Simulation summary

orthorhombic Pd4InSi [Pnma, orthorhombic]
functional: r²SCAN
density: 10.04 g/cm³
energy above competing phases: 13 meV/atom
cohesive energy: 4.53 eV/atom
states at Fermi level: 0.31 per eV per atom

orthorhombic Bi2SeS2 [Pnma, orthorhombic]
functional: r²SCAN+rVV10
density: 7.14 g/cm³
energy above competing phases: 4 meV/atom
cohesive energy: 3.23 eV/atom

cubic Ba2AuBi [Fm-3m, cubic]
functional: r²SCAN
density: 7.76 g/cm³
energy above competing phases: 25 meV/atom
cohesive energy: 3.47 eV/atom

orthorhombic Cu2HgSe2S [Cmc21, orthorhombic]
functional: r²SCAN
density: 6.58 g/cm³
energy above competing phases: 64 meV/atom
cohesive energy: 2.90 eV/atom
states at Fermi level: 0.64 per eV per atom

rhombohedral ScIr3Si7 [R-3c, rhombohedral]
functional: r²SCAN
density: 8.36 g/cm³
energy above competing phases: -48 meV/atom
cohesive energy: 5.98 eV/atom
states at Fermi level: 0.04 per eV per atom
experimental value: density 8.403 g/cm³ (from lattice constants, X-ray diffraction)

trigonal MgAl2Ge2 [P-3m1, trigonal]
functional: r²SCAN
density: 3.78 g/cm³
energy above competing phases: -25 meV/atom
cohesive energy: 3.46 eV/atom
states at Fermi level: 0.09 per eV per atom

hexagonal Mn2AlN [P63/mmc, hexagonal]
functional: r²SCAN
density: 5.40 g/cm³
energy above competing phases: 371 meV/atom
cohesive energy: 4.15 eV/atom
states at Fermi level: 0.32 per eV per atom

orthorhombic CuAsTe [Pbcn, orthorhombic]
functional: r²SCAN
density: 5.95 g/cm³
energy above competing phases: 6 meV/atom
cohesive energy: 3.07 eV/atom
states at Fermi level: 0.12 per eV per atom

stannite Cu2CdGeSe4 [I-42m]
functional: r²SCAN
density: 5.63 g/cm³
energy above competing phases: 3 meV/atom
experimental value: density 5.707 g/cm³ (stannite, 300 K, X-ray)

CaZrP2 [R-3m]
functional: r²SCAN
density: 3.77 g/cm³
energy above competing phases: -62 meV/atom
cohesive energy: 5.12 eV/atom
states at Fermi level: 0.11 per eV per atom

MoCoSi [Pnma]
functional: r²SCAN
density: 8.13 g/cm³
energy above competing phases: 19 meV/atom
cohesive energy: 5.41 eV/atom
states at Fermi level: 0.52 per eV per atom

SnP2S6 [R3]
functional: r²SCAN+rVV10
density: 3.04 g/cm³
energy above competing phases: -48 meV/atom
cohesive energy: 3.60 eV/atom